DFT results

Ta2Nb5 (I4/mmm), +2% biaxial strain in the (001) plane
functional: DFT-r2SCAN
strain component in the direction normal to (001): -2.110 %

RbLiIrCl<sub>6</sub> (No. 149)
functional: PET-OMat-S (machine-learned potential)
average volume per atom: 29.4 Å³/atom

Cu<sub>2</sub>FeAlO<sub>4</sub> (No. 149)
functional: DFT-PBEsol
remark: doubtful: the cell isn't fully relaxed
net magnetic moment μ: 0.17 μB/atom

MoSi<sub>4</sub>C<sub>5</sub> (No. 160)
functional: MACE-MPA-0 (machine-learned potential)
lowest optical phonon frequency at Γ (imaginary shown as negative): 100.8 cm⁻¹

Sc<sub>5</sub>AlGaN<sub>7</sub> (No. 160), -1.5% biaxial strain in the (0001) plane, other dimensions held
functional: DFT-r2SCAN
average nearest-neighbor distance: 2.172 Å
minimum distance from Al to its nearest neighbors: 2.098 Å
maximum distance from Al to its first-shell neighbors: 2.101 Å

TaFe<sub>2</sub>Al (No. 123)
functional: DFT-PBEsol
Voigt–Reuss–Hill shear modulus: 123.7 GPa
Hill-averaged Young's modulus: 313.2 GPa
C11: 399.7 GPa
C12: 156.3 GPa
C13: 120.5 GPa
C33: 414.0 GPa

Hf3Si (Pmmn)
functional: DFT-r2SCAN
D(E) averaged from about 0.2 eV below to about 0.2 eV above E<sub>F</sub>: 0.507 states/eV per atom

Co<sub>4</sub>Ag (No. 166)
functional: PBEsol+DMFT
largest paramagnetic-state d-shell local moment at long times: 0.963 μB
largest instantaneous d-shell magnetic moment: 1.667 μB
QP mass enhancement: 2.551

WSSe (No. 6)
functional: r²SCAN+D3(BJ)
minimum distance from S to its nearest neighbors: 2.398 Å
maximum distance from S to its first-shell neighbors: 2.418 Å

PbSrBiSbO<sub>6</sub> (No. 216)
functional: MS2
electron effective mass: 0.33 mₑ

VWIn (No. 156), on the lattice of VWAl
functional: DFT-PBEsol
calculated VBM–CBM gap: 0.00 eV

pyrite-type SiO<sub>2</sub>
functional: DFT-PBEsol
compression modulus: 331 GPa
experimental value: SiO2 (amorphous): bulk modulus = 38 GPa (293 K)

CoPt<sub>2</sub>Pd (No. 123)
functional: EAM (force field)
compression modulus: 252 GPa

YLuH<sub>2</sub>O<sub>2</sub>S<sub>2</sub> (No. 6), +2.4% biaxial strain in the (001) plane
functional: DSH
remark: doubtful
n(193 nm): 2.878

MgAgScSe3 (Cm)
functional: mBEEF
electron effective mass: 1.72 mₑ

MgInF5 (C2/c)
functional: DFT-HSE06
calculated VBM–CBM gap: 6.99 eV

Al<sub>5</sub>P<sub>2</sub>AsSb<sub>2</sub> (No. 44), at 1.5 GPa
functional: DFT-r2SCAN
average volume per atom: 23.8 Å³/atom

Au<sub>4</sub>Cu<sub>3</sub>Li (No. 139)
functional: DFT-PBEsol
D(E) averaged from about 0.2 eV below to about 0.2 eV above E<sub>F</sub>: 0.272 states/eV per atom

MnSn (C2/m)
functional: DFT-r2SCAN
average volume per atom: 19.9 Å³/atom

W<sub>3</sub>MoO<sub>12</sub> (No. 107), -1.2% uniaxial strain along [100]
functional: DFT-PBEsol
optical transition energy (median): 4.449 eV
total energy per atom referenced to zero strain: 3.090 meV atom⁻¹
σ (uniaxial, tension positive): -5.778 GPa

CrSI (No. 59)
functional: DFT (LDA)
net magnetic moment μ: 1.00 μB/atom

Ni<sub>4</sub>IrPdGe<sub>2</sub> (No. 115)
functional: HSE03
calculated VBM–CBM gap: 0.00 eV

TiGeO4 (P-4m2), on the lattice of HfGeO4
functional: DFT-r2SCAN
electron effective mass: 0.34 mₑ

CrFe<sub>2</sub>Ru (No. 119)
functional: DFT-r2SCAN
remark: doubtful
net magnetic moment μ: 0.89 μB/atom